crystal, case, functional, remark, result
amorphous In-Zn-O with In:Zn = 1:5, "O atom (bonded to 1 In and 3 Zn; 2.94 Å from the defect) at an O vacancy with one H 2.3 Å away (charge -1; as H on metal; the missing O was bonded to 1 In and 4 Zn; the metals nearest to the vacant site are Zn at 1.5 Å, Zn at 1.7 Å, Zn at 2.0 Å, Zn at 2.4 Å and In at 2.4 Å)", HSE06 on r2SCAN geometries, "such values missed their lab check; a learned potential made the glass; it may ionize in a larger cell; metals trap two of the electrons, and in HSE06 such forms are almost never as stable as charge +1", ¹⁷O QCC (C_Q) -3.11 MHz
"amorphous mixed oxide of indium, gallium and zinc in the atomic proportions 2:1:3", "O atom (neighbours Zn at 1.98 Å (which has 4 O), Zn at 2.00 Å (5 O), Zn at 2.08 Å (4 O), In at 2.18 Å (5 O); 2.71 Å from the defect) at an O vacancy (charge +2; the missing O was bonded to 2 In and 1 Zn; nearest metals Zn at 2.3 Å, In at 2.3 Å, In at 2.8 Å, In at 3.1 Å and In at 3.2 Å)", r²SCAN, such values missed their lab check; a learned potential made the glass, ¹⁷O QCC (C_Q) 1.92 MHz; asymmetry η_Q of the quadrupole coupling tensor 0.47